| formula | space group | system | theory | result |
|---|---|---|---|---|
| Sc2GaN3 | P-3m1 | on the lattice of Sc2InN3 | HSE06 | calculated smallest direct gap 3.172 eV |
| trigonal ordered Na0.75Li0.25S | P-3m1, trigonal | -2.4% biaxial strain in the (0001) plane | LDA | hole mass (harmonic mean over directions) 1.330 m_e; energy relative to the unstrained cell 6.858 meV/atom; mean in-plane stress, positive in tension -2.485 GPa |